Calculated properties

- LaPd9In2 (P4/mmm, #123), neutral La antisite on the In site (LaIn), 24 atoms per supercell: HSE06 density of states within about 0.4 eV of the Fermi energy 0.244 states/eV per atom
- PdTe2 (P-3m1), I substituting for Te, 8.33% I: MVS density of states within about 0.4 eV of the Fermi energy 0.467 states/eV per atom
- Rh7Ga (Fm-3m), neutral B interstitial, 32-atom cell: r2SCAN (remark: doubtful: the average over energy may be far from the value at the Fermi level itself, and can even change the other way) density of states within about 0.4 eV of the Fermi energy 0.950 states/eV per atom
- Ir7NiSn3Ge (Cm): HSEsol density of states within about 0.4 eV of the Fermi energy 0.395 states/eV per atom
- TaCo4Ag (F-43m, #216), neutral missing Ta atom (VTa), 24 atoms per supercell: r2SCAN-L density of states within about 0.4 eV of the Fermi energy 1.124 states/eV per atom, spin polarization ratio near the Fermi energy -58.69 %, net magnetic moment of the simulation cell (spin only) 20.11 Bohr magnetons, largest atomic spin magnetic moment 1.433 Bohr magnetons
- CeNiB4 (I4/mmm, #139): PBEsol density of states within about 0.4 eV of the Fermi energy 0.876 states/eV per atom
- Ca3GaN (Pm-3m), O substituting for N, 1 in 7: EV93 (remark: doubtful: the average over energy may be far from the value at the Fermi level itself, and can even change the other way) density of states within about 0.4 eV of the Fermi energy 0.650 states/eV per atom
- BaAuZn2Ge (I4mm, #107), neutral missing Ba atom (VBa), 25 atoms per supercell: r2SCAN+SOC density of states within about 0.4 eV of the Fermi energy 0.357 states/eV per atom
- Ti3GaC (Pm-3m, #221): r2SCAN density of states within about 0.4 eV of the Fermi energy 0.629 states/eV per atom
- Zr3AgZn2 (P4/mmm, #123), neutral Ag antisite on the Zr site (AgZr) (13-fold site), 24 atoms per supercell: r2SCAN+SOC density of states within about 0.4 eV of the Fermi energy 0.714 states/eV per atom
- Ag2Cu7 (P-31m, #162), neutral missing Cu atom (VCu) (next to 6 Ag and 6 Cu), 27 atoms per supercell: r2SCAN+D4+SOC density of states within about 0.4 eV of the Fermi energy 0.277 states/eV per atom
- orthorhombic RuB2, Ca substituting for Ru (CaRu), site fraction 1/8: AM05 density of states within about 0.4 eV of the Fermi energy 0.289 states/eV per atom
- ordered Sr0.5Ca0.5F (R-3m, #166), O substituting for F (OF), dopant: O, 12.5%: PBEsol (remark: doubtful: the average over energy may be far from the value at the Fermi level itself, and can even change the other way) density of states within about 0.4 eV of the Fermi energy 0.286 states/eV per atom
- CaMg4Pd2 (P42/mnm, #136): r2SCAN+rVV10 density of states within about 0.4 eV of the Fermi energy 0.406 states/eV per atom
- HfSnS2Te2 (P-3m1, #164): HSEsol density of states within about 0.4 eV of the Fermi energy 0.155 states/eV per atom
- Hf2VC3 (P-3m1), B substituting for C (next to 3 Hf and 3 V), 1 in 12: LAK density of states within about 0.4 eV of the Fermi energy 0.301 states/eV per atom
- Y2Pd3CuGa4 (P-4m2), neutral Y vacancy, 30-atom cell: r2SCAN density of states within about 0.4 eV of the Fermi energy 0.526 states/eV per atom
- Sr2Pd4GeAs3 (P-4m2, #115): r2SCAN density of states within about 0.4 eV of the Fermi energy 0.492 states/eV per atom
- HfPd2Si2 (I4/mmm), neutral Hf vacancy, 25-atom cell: MS1 density of states within about 0.4 eV of the Fermi energy 0.509 states/eV per atom
- Yb2Pd2In (P4/mbm, #127), Pb substituting for In (PbIn), site fraction 1/6: HSE06 (remark: doubtful) density of states within about 0.4 eV of the Fermi energy 0.390 states/eV per atom
- ordered ScAs0.5Sb0.5 (P63/mmc, #194), Sn substituting for Sb (SnSb), site fraction 1/8: HSE06 density of states within about 0.4 eV of the Fermi energy 0.187 states/eV per atom
- Cu2ZnGeS2Te2 (Fmm2): r2SCAN density of states within about 0.4 eV of the Fermi energy 0.116 states/eV per atom
- CaLa3Se4 (Cmmm, #65), neutral missing Se atom (VSe) (next to 1 Ca and 5 La), 32 atoms per supercell: optPBE-vdW density of states within about 0.4 eV of the Fermi energy 0.607 states/eV per atom
- ZrCuGe (Pnma, #62), Ti substituting for Zr (TiZr), site fraction 1/8: HSE06 density of states within about 0.4 eV of the Fermi energy 0.334 states/eV per atom